Task: estimate the DFT-r2SCAN result for Mn$_5$Mg$_2$LiGe$_4$ (P4mm).
Answer: maximum local magnetic moment 4.20 μB and abs(P(E$_F$)) 23 %

Task: estimate the DFT-r2SCAN result for Ga$_2$Co$_2$Pa (I4/mmm).
Answer: D$_{calc}$ 10.15 g/cm^3, decomposition energy ΔE$_d$ (compound minus competing phases) 146 meV/atom, cohesive energy of the solid 4.58 eV per atom and density of states at the Fermi level 0.90 per eV per atom

Q: What does DFT-PBE give for NiTa$_2$ (I4/mmm)?
A: The D$_{calc}$ is 14.58 g/cm^3, the cohesive energy of the solid is 7.03 eV per atom and the density of states at the Fermi level is 1.50 per eV per atom.

Q: What does DFT-r2SCAN give for LaRh4As3 (P4/mmm)?
A: The modulus of rigidity is 33 GPa and the Young's modulus E is 92 GPa.